With DFT-r2SCAN, we obtain for Cr2PaB6 [Immm, No. 71] a density of 8.15 g/cm³, an energy above competing phases of -60 meV/atom, a cohesive energy of 6.22 eV/atom and a states at Fermi level of 0.44 per eV per atom.